Calculated properties

Q: What does SCAN give for InAuSb₂ (space group P3m1) (at the lattice parameters of InGaSb₂) (remark: doubtful)?
A: The mean Fermi velocity is 4.692 10⁵ m/s.

Q: What does PBEsol give for Mg₂PdZn (space group P4/mmm) (remark: doubtful)?
A: The mean Fermi velocity is 9.668 10⁵ m/s.

Q: What does rev-vdW-DF2 give for CuSnO₂ (space group P4mm) (under biaxial strain of -1.2% in the (001) plane)?
A: The mean Fermi velocity is 5.026 10⁵ m/s, the energy relative to the unstrained cell is 2.956 meV/atom and the mean in-plane stress, positive in tension is -2.550 GPa.

Task: estimate the optB86b-vdW result for ZrN (space group P63/mmc) (started as P63/mmc) (remark: doubtful).
Answer: mean Fermi velocity 4.588 10⁵ m/s

Task: estimate the PW91 result for D022 VAl3 (space group I4/mmm).
Answer: mean Fermi velocity 2.111 10⁵ m/s

Task: estimate the r²SCAN result for Ir3Pt (space group Pm-3m) (remark: doubtful).
Answer: mean Fermi velocity 4.719 10⁵ m/s

Q: What does PBE+D3(BJ) give for CuCl2 (space group P4/mmm)?
A: The mean Fermi velocity is 4.177 10⁵ m/s.

Q: What does r²SCAN+rVV10 give for GaAl (space group R3̄m) (under biaxial strain of +3% in the (101̄0) plane) (remark: doubtful)?
A: The mean Fermi velocity is 14.98 10⁵ m/s.